[MACE-MPA-0 (machine-learned potential)] orthorhombic Rh-In compound RhIn2 (Cmc21, orthorhombic), +1.5% uniaxial strain parallel to [001]: energy difference ΔE with respect to the unstrained lattice = 0.774 meV/atom, longitudinal stress in uniaxial tension (+) or compression (−) = 0.709 GPa